First-principles data

When the reaction (CH3)3CNH2* → CH3C(CH2)(CH3)NH2* + H* on Ru(0001) precovered with 2.5 acac per nm² (1.59 nm² cell, acac: acetylacetonate) is calculated with RPBE//rev-vdW-DF2 (remark: the reactant is unbound in this method, so this means little), the reaction barrier measured from the adsorbed reactant is 0.21 eV.